At the PET-OMAD-S (machine-learned potential) level, ZrAuZn4 (P6/mmm) shows an E_form of -0.31 eV/atom.

At the PET-MAD-S 1.6 (machine-learned potential) level, hexagonal Ti₃IrAgIn₃ (#174) shows a bulk modulus of 117 GPa.

At the hybrid DFT (HSE06) level, rhombohedral CsNaPdH₂ (#160) shows a calculated band gap of 2.36 eV.

According to DFT (r2SCAN), monoclinic Al₃GaP₂Sb₂ (#5) has a hole effective mass (harmonic mean over directions) of 0.284 m_e, a maximum zone-centre vibrational frequency of the computational cell of 421.2 cm^-1 and an Al₂PSb–Ga₂PSb mixing energy (I4̄2d endmembers as reference) of 2.530 meV/atom.

According to HSE12s, cubic MgIrCuGa (#216) has a V/N of 14.1 Å³ per atom.

At the DFT (r2SCAN) level, orthorhombic NbNi₂ (#71) (remark: without LO-TO splitting) shows an ω_max(Γ) of 239 cm^-1.

At the MS0 level, tetragonal InAlP₂ (#115) (under an applied pressure of 1.5 GPa) shows a V/N of 22.7 Å³ per atom.

According to PBEsol+D3, tetragonal GaAl₂P₂Sb (#119) (under an applied pressure of 4 GPa) has a calculated minimum direct band gap of 0.975 eV.